With LDA, we obtain for a sheet of Sc2Bi2Sb2Te9 a valence band maximum below the vacuum level of 5.41 eV. Calculations on the (11-20) facet of La2CoCuO6 (R-3, No. 148) (film thickness 8.2 Å) with r²SCAN (remark: doubtful) yield a valence band maximum below the vacuum level of 5.56 eV. With HSE06, we obtain for the (0001) surface of rhombohedral NdOF (R-3m) (13.0 Å film) a valence band maximum below the vacuum level of 6.63 eV. Calculations on an isolated sheet of Pt3Sn2SeS9 (Cm, No. 8) (layer count 1) with rev-vdW-DF2 (remark: doubtful) yield a valence band maximum below the vacuum level of 5.96 eV. With HSE06, we obtain for the (11-20) facet of Ga3AlP2Sb2 (R3m, No. 160) (film thickness 4.1 Å) a valence band maximum below the vacuum level of 5.74 eV. With HISS, we obtain for the (10-10) facet of beta1-potassium hexafluorouranate(IV) (film thickness 11.3 Å) a valence band maximum below the vacuum level of 6.19 eV. Calculations on the (010) facet of Bi5Sb7 (Cm, No. 8) (film thickness 19.9 Å) with HSE06 yield a valence band maximum below the vacuum level of 4.58 eV. Calculations on an isolated sheet of gallium monoselenide (GaSe) with r²SCAN yield a valence band maximum below the vacuum level of 6.04 eV. Calculations on the (101) facet of Cs3Au2Br (P4/mmm, No. 123) (film thickness 8.0 Å) with HSE06 yield a valence band maximum below the vacuum level of 3.20 eV. With r²SCAN, we obtain for the (100) facet of Fr2AsOF5 (I4mm, No. 107) (film thickness 9.5 Å) (remark: doubtful: the cell isn't fully relaxed) a valence band maximum below the vacuum level of 6.11 eV. With HISS, we obtain for the (010) facet of Cs2K2OsO4 (C2/m, No. 12) (film thickness 12.8 Å) a valence band maximum below the vacuum level of 3.82 eV. Calculations on the (11-20) surface of LiYPo2 (R-3m) (13.1 Å film) with TASK yield a valence band maximum below the vacuum level of 4.78 eV. With HSE06, we obtain for the (010) facet of Ga2AlAsSe3 (Cm, No. 8) (film thickness 3.9 Å) a valence band maximum below the vacuum level of 6.58 eV. Calculations on an isolated sheet of Te2As2Se (R-3m, No. 166) (layer count 1) with LAK yield a valence band maximum below the vacuum level of 4.77 eV. With PBEsol, we obtain for the (010) surface of Cs2Cd2SnTe4 (C2/m) (9.3 Å film) a valence band maximum below the vacuum level of 3.99 eV. With r²SCAN, we obtain for the (001) facet of Ca2GeS4 (Fddd, No. 70) (film thickness 11.3 Å) a valence band maximum below the vacuum level of 6.35 eV. Calculations on the (100) facet of KNa2VO4 (I-42m, No. 121) (film thickness 5.7 Å) with HSE03 yield a valence band maximum below the vacuum level of 6.49 eV. Calculations on the (010) facet of Cs4PtO4 (C2/m, No. 12) (film thickness 6.6 Å) with r²SCAN yield a valence band maximum below the vacuum level of 1.56 eV. Calculations on the (100) facet of Ga3Al2As2Sb3 (I-4m2, No. 119) (film thickness 4.2 Å) with r²SCAN (remark: doubtful: the cells may differ in a second way, such as a distortion that only some of them made, so their differences needn't come from the stated change) yield a valence band maximum below the vacuum level of 5.12 eV. With WC, we obtain for the (11-20) facet of potassium hexafluoroarsenate(V) (KAsF6) (R-3m, No. 166) (film thickness 11.2 Å) a valence band maximum below the vacuum level of 9.43 eV. Calculations on the (100) facet of CuIrS2 (P2/m, No. 10) (film thickness 11.8 Å) with PBEsol yield a valence band maximum below the vacuum level of 4.06 eV. Calculations on the (100) facet of beta-NaFeO2-type magnesium tin nitride (film thickness 14.8 Å) with MS1 yield a valence band maximum below the vacuum level of 4.74 eV. With HSEsol, we obtain for the (010) surface of HgZn2Te3 (Cc) (13.2 Å film) a valence band maximum below the vacuum level of 5.58 eV. With HSE06, we obtain for the (100) surface of RbLi2F3 (I4/mmm) (5.8 Å film) a valence band maximum below the vacuum level of 8.20 eV. With mBEEF, we obtain for the (11-20) facet of ScAlN2 (P3m1, No. 156) (film thickness 6.6 Å) a valence band maximum below the vacuum level of 4.85 eV. Calculations on the (100) facet of MgHg2Se3 (Imm2, No. 44) (film thickness 10.8 Å) with HSE06 yield a valence band maximum below the vacuum level of 6.12 eV. With HSE06, we obtain for an isolated sheet of ZrSn2PtSe8 (C2, No. 5) (layer count 1) a valence band maximum below the vacuum level of 6.36 eV. With AM05, we obtain for the (11-20) surface of Cd4ZnSe2Te3 (R3m) (4.4 Å film) a valence band maximum below the vacuum level of 5.56 eV. Calculations on a neutral Zr vacancy in a sheet of Zr3TiS8 (36-atom cell) with HSE06 yield a valence band maximum below the vacuum level of 7.04 eV. Calculations on an isolated sheet of ZrPt2Se5Te (Cm, No. 8) (layer count 1) with HSE06+D3 (remark: doubtful) yield a valence band maximum below the vacuum level of 5.53 eV. With HISS, we obtain for the (110) facet of potassium biselenite (KHSeO3) (P-1, No. 2) (film thickness 10.0 Å) a valence band maximum below the vacuum level of 7.88 eV. With r2SCAN+D3(BJ), we obtain for an isolated sheet of MgS2C2O6F6 (R-3, No. 148) (layer count 1) a valence band maximum below the vacuum level of 8.36 eV.